DFT results

Crystal	System	Theory	Remark	Result
W in place of one Si atom 3.1 Å below the Si-terminated C54-TiSi2(111) surface	axes a < b < c	RPBE on rescaled rev-vdW-DF2 geometries	the same calculation in rev-vdW-DF2 missed its lab check on pure metals; the clean surface is partly reconstructed	substitution energy (W taken from solid W, Si returned to solid Si) 1.37 eV; segregation energy (from the like site 4.4 Å deep, negative if this site is favored) -0.52 eV
P in place of one N atom in the top plane of the TiN(100) surface	relaxed P position: off-site	rev-vdW-DF2	this method missed its lab check on pure metals	substitution energy (P taken from gaseous PH3 minus 3/2 H2, N returned to gaseous NH3 minus 3/2 H2) -0.19 eV; segregation energy (from the like site 4.3 Å deep, negative if this site is favored) -3.64 eV
Ni/Si-terminated NiSi(111) with one Ni atom 1.7 Å below the surface replaced by Cu	lattice constants ordered b < a < c	rev-vdW-DF2	this method missed its lab check on pure metals	substitution energy (Cu taken from solid Cu, Ni returned to ferromagnetic solid Ni) 1.11 eV; segregation energy (from the like site 4.0 Å deep, negative if this site is favored) -0.14 eV
As_Rh defect 1.2 Å below the Rh(110) surface	relaxed As position: off-site	rev-vdW-DF2	this method missed its lab check on pure metals	substitution energy (As taken from gaseous AsH3 minus 3/2 H2, Rh returned to solid Rh) -1.97 eV; segregation energy (from the like site 5.2 Å deep, negative if this site is favored) -1.03 eV